Simulation summary

Cs$_{4}$LaCe$_{3}$S$_{8}$ (space group R-3m) was studied in r2SCAN+rVV10, where its energy separation between the spin-up and spin-down valence band maxima equals 2.04 eV and its energy separation between the spin-up and spin-down conduction band minima equals 0.08 eV. Within r²SCAN, Sc2Rh5Ge (space group Pbam) is found to have a volume-normalised absorption cross-section of a small spherical particle in water over 400–700 nm of 11 μm²/μm³ and a volume-normalised absorption cross-section of a small spherical particle in water over 700–1350 nm of 5.8 μm²/μm³.